Simulation summary

CsPbTlCl6 in P312 | LDA | CBM effective mass 1.63 m0
MnAu5 in P-62m, +6.75% shear strain between [0001] and [1-100] | PBEsol+DMFT | highest long-lived on-site d-electron moment in the paramagnetic (PM) phase 3.943 μ_B | instantaneous d-shell moment (maximum over sites) 4.019 μ_B
Fe2Si in P-3m1, -0.5% biaxial strain in the (0001) plane | PBEsol | lowest Γ-point phonon frequency excluding acoustic modes (imaginary reported as negative) 228.8 cm⁻¹
scandium niobium aluminum carbide Sc2NbAlC in P4/mmm, no. 123 | LDA | formation energy -0.50 eV per atom